Calculated properties

the vapor-phase oxidative addition (OA) step Pt(CH3)2(CO) + N2H4 → Pt(CH3)2(NH2)2(CO) was studied in transition-state theory with Eckart tunneling on CCSD(T)//ωB97X-D3(BJ) (remark: the same calculation in ωB97M-V missed its lab check on rates; spin-contaminated; may be far slower at low pressure; its basis overbinds saddles with such heavy atoms, so the barrier is probably too low), where its log10 of the rate constant in cm³ molecule⁻¹ s⁻¹ (100 °C, high-pressure limit) equals -30.9, its log10 of the rate constant in cm³ molecule⁻¹ s⁻¹ (200 °C, high-pressure limit) equals -27.5, its log10 of the rate constant in cm³ molecule⁻¹ s⁻¹ (300 °C, high-pressure limit) equals -25.2 and its log10 of the rate constant in cm³ molecule⁻¹ s⁻¹ (400 °C, high-pressure limit) equals -23.5.

the bimolecular gas-phase exchange MoO(CH3)Cl3 + Al(CH3)3 → MoO(CH3)2Cl2 + Al(CH3)2Cl was studied in transition-state theory with Eckart tunneling on ωB97M-V//ωB97X-D3(BJ) (remark: not checked against measurements; overstated, as the saddle lies below the reactants), where its log10 of the rate constant in cm³ molecule⁻¹ s⁻¹ (100 °C, high-pressure limit) equals -12.9, its log10 of the rate constant in cm³ molecule⁻¹ s⁻¹ (200 °C, high-pressure limit) equals -13.6, its log10 of the rate constant in cm³ molecule⁻¹ s⁻¹ (300 °C, high-pressure limit) equals -13.9 and its log10 of the rate constant in cm³ molecule⁻¹ s⁻¹ (400 °C, high-pressure limit) equals -14.2.

the gas-phase protolysis Sn(CH3O)(CH3)3 + CH3OH → Sn(CH3O)2(CH3)2 + CH4 was studied in transition-state theory with Eckart tunneling on PBE0-D3(BJ)//ωB97X-D3(BJ) (remark: the same calculation in ωB97M-V missed its lab check on rates), where its log10 of the rate constant in cm³ molecule⁻¹ s⁻¹ (100 °C, high-pressure limit) equals -29.7, its log10 of the rate constant in cm³ molecule⁻¹ s⁻¹ (200 °C, high-pressure limit) equals -26.6, its log10 of the rate constant in cm³ molecule⁻¹ s⁻¹ (300 °C, high-pressure limit) equals -24.5 and its log10 of the rate constant in cm³ molecule⁻¹ s⁻¹ (400 °C, high-pressure limit) equals -23.0.

the gas-phase ligand exchange Si(OCH3)4 + GeH4 → SiH(OCH3)3 + GeH3OCH3 was studied in transition-state theory with Eckart tunneling on PW6B95-D3(BJ)//ωB97X-D3(BJ) (remark: not checked against measurements), where its log10 of the rate constant in cm³ molecule⁻¹ s⁻¹ (100 °C, high-pressure limit) equals -35.8, its log10 of the rate constant in cm³ molecule⁻¹ s⁻¹ (200 °C, high-pressure limit) equals -31.2, its log10 of the rate constant in cm³ molecule⁻¹ s⁻¹ (300 °C, high-pressure limit) equals -28.2 and its log10 of the rate constant in cm³ molecule⁻¹ s⁻¹ (400 °C, high-pressure limit) equals -26.1.

Within transition-state theory with Eckart tunneling on PBE0-D3(BJ)//ωB97X-D3(BJ), the gas-phase protolysis Pt(acac)2 + CH3CH(CH3)OH → Pt(CH3CH(CH3)O)(acac) + Hacac (Hacac: acetylacetone (enol), acac: acetylacetonate) (remark: the same calculation in ωB97M-V missed its lab check on rates) is found to have a log10 of the rate constant in cm³ molecule⁻¹ s⁻¹ (100 °C, high-pressure limit) of -29.9, a log10 of the rate constant in cm³ molecule⁻¹ s⁻¹ (200 °C, high-pressure limit) of -26.5, a log10 of the rate constant in cm³ molecule⁻¹ s⁻¹ (300 °C, high-pressure limit) of -24.5 and a log10 of the rate constant in cm³ molecule⁻¹ s⁻¹ (400 °C, high-pressure limit) of -23.1.

Within transition-state theory with Eckart tunneling on ωB97M-V//ωB97X-D3(BJ), the reaction NbBr5(g) + SiH2Cl2(g) → Nb(SiHCl2)Br4(g) + HBr(g) (remark: not checked against measurements) is found to have a log10 of the rate constant in cm³ molecule⁻¹ s⁻¹ (100 °C, high-pressure limit) of -32.2, a log10 of the rate constant in cm³ molecule⁻¹ s⁻¹ (200 °C, high-pressure limit) of -28.6, a log10 of the rate constant in cm³ molecule⁻¹ s⁻¹ (300 °C, high-pressure limit) of -26.2 and a log10 of the rate constant in cm³ molecule⁻¹ s⁻¹ (400 °C, high-pressure limit) of -24.5.

Within transition-state theory with Eckart tunneling on CCSD(T)//ωB97X-D3(BJ), the gas-phase ligand exchange Ga(CH3)3 + SiF4 → Ga(CH3)2F + SiF3CH3 (remark: not checked against measurements; its basis overbinds saddles with such heavy atoms, so the barrier is probably too low) is found to have a log10 of the rate constant in cm³ molecule⁻¹ s⁻¹ (100 °C, high-pressure limit) of -27.2, a log10 of the rate constant in cm³ molecule⁻¹ s⁻¹ (200 °C, high-pressure limit) of -24.5, a log10 of the rate constant in cm³ molecule⁻¹ s⁻¹ (300 °C, high-pressure limit) of -22.7 and a log10 of the rate constant in cm³ molecule⁻¹ s⁻¹ (400 °C, high-pressure limit) of -21.4.

the protonolysis reaction SiH2I2(g) + CH3CH(CH3)OH(g) → SiHI2OCH(CH3)2(g) + H2(g) was studied in transition-state theory with Eckart tunneling on ωB97M-V//ωB97X-D3(BJ) (remark: this method missed its lab check on rates), where its log10 of the rate constant in cm³ molecule⁻¹ s⁻¹ (100 °C, high-pressure limit) equals -30.0, its log10 of the rate constant in cm³ molecule⁻¹ s⁻¹ (200 °C, high-pressure limit) equals -27.1, its log10 of the rate constant in cm³ molecule⁻¹ s⁻¹ (300 °C, high-pressure limit) equals -25.2 and its log10 of the rate constant in cm³ molecule⁻¹ s⁻¹ (400 °C, high-pressure limit) equals -23.7.

the bimolecular gas-phase exchange RuOF4 + AlH(CH3)2 → RuH(O)F3 + Al(CH3)2F was studied in transition-state theory with Eckart tunneling on CCSD(T)//ωB97X-D3(BJ) (remark: not checked against measurements; a far lower saddle may exist; overstated, as the saddle lies below the reactants; its basis overbinds saddles with such heavy atoms, so the barrier is probably too low), where its log10 of the rate constant in cm³ molecule⁻¹ s⁻¹ (100 °C, high-pressure limit) equals -9.8, its log10 of the rate constant in cm³ molecule⁻¹ s⁻¹ (200 °C, high-pressure limit) equals -10.7, its log10 of the rate constant in cm³ molecule⁻¹ s⁻¹ (300 °C, high-pressure limit) equals -11.3 and its log10 of the rate constant in cm³ molecule⁻¹ s⁻¹ (400 °C, high-pressure limit) equals -11.7.

Within transition-state theory with Eckart tunneling on PW6B95-D3(BJ)//ωB97X-D3(BJ), the bimolecular gas-phase exchange B(CH3)3 + GeH4 → BH(CH3)2 + GeH3CH3 (remark: not checked against measurements) is found to have a log10 of the rate constant in cm³ molecule⁻¹ s⁻¹ (100 °C, high-pressure limit) of -33.6, a log10 of the rate constant in cm³ molecule⁻¹ s⁻¹ (200 °C, high-pressure limit) of -29.4, a log10 of the rate constant in cm³ molecule⁻¹ s⁻¹ (300 °C, high-pressure limit) of -26.6 and a log10 of the rate constant in cm³ molecule⁻¹ s⁻¹ (400 °C, high-pressure limit) of -24.7.

the bimolecular gas-phase exchange SiF2(CH3)2 + Al(CH3)3 → SiF(CH3)3 + Al(CH3)2F was studied in transition-state theory with Eckart tunneling on PBE0-D3(BJ)//ωB97X-D3(BJ) (remark: not checked against measurements), where its log10 of the rate constant in cm³ molecule⁻¹ s⁻¹ (100 °C, high-pressure limit) equals -23.7, its log10 of the rate constant in cm³ molecule⁻¹ s⁻¹ (200 °C, high-pressure limit) equals -22.0, its log10 of the rate constant in cm³ molecule⁻¹ s⁻¹ (300 °C, high-pressure limit) equals -20.8 and its log10 of the rate constant in cm³ molecule⁻¹ s⁻¹ (400 °C, high-pressure limit) equals -19.9.

the gas-phase abstraction WH2Cp2 + CF3 → WHCp2 + CHF3 was studied in transition-state theory with Eckart tunneling on PW6B95-D3(BJ)//ωB97X-D3(BJ) (remark: not checked against measurements; overstated, as the saddle lies below the reactants; strong spin-orbit coupling is left out), where its log10 of the rate constant in cm³ molecule⁻¹ s⁻¹ (100 °C, high-pressure limit) equals -12.7, its log10 of the rate constant in cm³ molecule⁻¹ s⁻¹ (200 °C, high-pressure limit) equals -13.1, its log10 of the rate constant in cm³ molecule⁻¹ s⁻¹ (300 °C, high-pressure limit) equals -13.3 and its log10 of the rate constant in cm³ molecule⁻¹ s⁻¹ (400 °C, high-pressure limit) equals -13.5.